Simulation summary

## a-In–Ga–Zn–O with cation ratio In:Ga:Zn = 1:1:2, O atom (bonded to 1 Ga and 2 Zn; 2.93 Å from the defect) at an O vacancy holding one H (charge -1; as H on metal; the missing O was bonded to 2 Ga and 1 Zn; nearest metals In at 1.8 Å, Zn at 2.1 Å, Ga at 2.7 Å, In at 3.0 Å and Ga at 3.1 Å)
DFT (r2SCAN) results
remark: such values missed their lab check; a learned potential made the glass; it may ionize in a larger cell; metals trap two of the electrons, and in HSE06 such forms are almost never as stable as charge +1; the sign means little, as η is near 1
¹⁷O quadrupole coupling constant (C_Q): -4.23 MHz
asymmetry parameter of the nuclear quadrupole interaction: 0.94

## a-SiN:H with 20 at.% H (Si44N62H26 model), reaction Si-H + HBr → Si-Br + H2 of one molecule with one Si-H bond, at the bond giving the lowest saddle point located
r²SCAN on r²SCAN+rVV10 geometries results
remark: barely checked against measurements; the glass is a bond-switching model; probably about 0.2 eV too low, to judge by coupled cluster on molecules; the molecule may have easier ways to react
energy barrier relative to the most stable pre-reaction complex at the bond: 1.52 eV